{"formula": "(101) face of alpha-cristobalite SiO₂ carrying 4.9 hydroxyls per square nanometre as single silanols", "case": "C atom (bonded to 2 H, O and C; one of 5 alike) of intact adsorbed Ta(OEt)5, adsorbed at a surface density of 0.61 × 10¹⁴ per cm²", "xc": "r²SCAN on r²SCAN+rVV10 geometries", "Bader charge of C (ground state) [e]": 0.48, "Bader charge of C (with the core hole, counting its charge) [e]": -0.54, "adsorbate's gain of Bader electrons with the core hole (which overstates the charge transfer)": 0.06, "range of the initial-state C 1s shifts over the like atoms (highest less lowest) [eV]": 0.42}